At the r2SCAN level, NaMoRe$_{2}$O$_{6}$ (P$\bar{1}$, no. 2) shows a formation energy of -1.78 eV per atom.
At the r2SCAN level, Mg$_{3}$Mn$_{2}$N$_{4}$ (Cmcm, no. 63) shows a largest atomic moment of 3.13 μB, a magnetisation of 0.00 T and a lead of parallel spins over the best other order of -156 meV per magnetic atom.
According to r2SCAN, InZr$_{2}$TiN$_{5}$ (Cm, no. 8) has a volume of 14.6 Å³ per atom.
According to r2SCAN, SrNbVO$_{6}$ (C2/c, no. 15) has a magnetic moment of 0.00 μB per atom.
According to HSEsol, LiGaSiSe$_{4}$ (I$\bar{4}$, no. 82) has a magnetic moment of 0.00 μB per atom.
According to r2SCAN+rVV10, GdBi$_{3}$O$_{6}$ (Ia$\bar{3}$, no. 206) has a density of 8.82 g/cm³, an energy above competing phases of 106 meV/atom and a cohesive energy of 4.77 eV/atom.
At the r2SCAN+U level, FeO (P2$_{1}$/c, no. 14) shows a lead of the best altermagnetic order over the best other of -24.0 meV per magnetic atom.
According to r2SCAN, KTiCd$_{5}$ (P$\bar{1}$, no. 2) has a formation energy of -0.07 eV per atom.
At the r2SCAN+rVV10 level, AgZn$_{3}$ScSe$_{5}$ (Pm, no. 6) (remark: the magnetic order is undecided) shows a largest atomic moment of 0.06 μB, a magnetisation of 0.00 T and a size of the spin polarisation at Fermi level of 18 %.
At the r2SCAN level, FeCoAl2 (P2/m) shows a largest atomic moment of 2.05 μB, a magnetisation of 0.00 T, a size of the spin polarisation at Fermi level of 0.00 % and a lead of parallel spins over the best other order of -9 meV per magnetic atom.
At the r2SCAN+U level, BaNi(SeO3)2 (R-3) shows a shear modulus of 25 GPa and a Young's modulus of 67 GPa.
At the PBEsol level, the (113) Hf$_{2}$Ni$_{9}$Sn surface (P4/mmm, no. 123) (no spin) shows a work function of 4.73 eV.
According to r2SCAN, Co$_{8}$NiPd (P4/m, no. 83) has a theoretical band gap of 0.00 eV.
At the r2SCAN level, BaMoO$_{3}$ (P6$_{3}$/mmc, no. 194) shows a formation energy of -2.61 eV per atom. As measured, BaMoO3 (Pm-3m) has a formation enthalpy of -289 kcal/mol (298 K).
According to HSE06, MgCdS$_{2}$ (Pna2$_{1}$, no. 33) has a theoretical least direct gap of 3.37 eV and a theoretical band gap with spin-orbit coupling of 3.34 eV.
At the r2SCAN level, the (111) V$_{3}$O$_{4}$ surface (Fd$\bar{3}$m, no. 227) (remark: may be polar) shows a surface energy of 1.67 J/m².